We ran rev-vdW-DF2 on the dissociation of adsorbed CH3NH into adsorbed CH2NH and H on Rh(111) and found that its length of the breaking C-H bond in the transition state is 1.50 Å, its absolute value of the transition-state imaginary frequency, frozen slab is 833 1/cm, its net Bader charge of the adsorbate at the transition state is -0.20 e and its zero-point energy correction to the forward activation energy is -0.15 eV.
We ran rev-vdW-DF2 on CH2* + O* -> CH* + OH* on Ir (211) and found that its length of the breaking C-H bond in the transition state is 1.36 Å, its TS H···O distance (bond formation) is 1.31 Å, its absolute value of the transition-state imaginary frequency, frozen slab is 1574 1/cm, its net Bader charge of the adsorbate at the transition state is -0.88 e and its zero-point energy correction to the forward activation energy is -0.15 eV.
We ran rev-vdW-DF2 on the transfer of one hydrogen atom from CH3CH2OH* to the surface, leaving CH2CH2OH*, on Ru(0001) initially covered with 1.9 EtCp groups/nm² (A = 1.59 nm²) and found that its length of the breaking C-H bond in the transition state is 1.49 Å, its absolute value of the transition-state imaginary frequency, frozen slab is 999 1/cm, its net Bader charge of the adsorbate at the transition state is -0.20 e and its zero-point energy correction to the forward activation energy is -0.14 eV.
When the reaction of adsorbed Cp with adsorbed atomic O to form adsorbed cyclo[CCHCHCHCH] and adsorbed OH on Mo(321) is calculated with rev-vdW-DF2, the length of the breaking C-H bond in the transition state is 1.55 Å, the TS H···O distance (bond formation) is 1.20 Å, the absolute value of the transition-state imaginary frequency, frozen slab is 1367 1/cm, the net Bader charge of the adsorbate at the transition state is -1.43 e and the zero-point energy correction to the forward activation energy is -0.12 eV.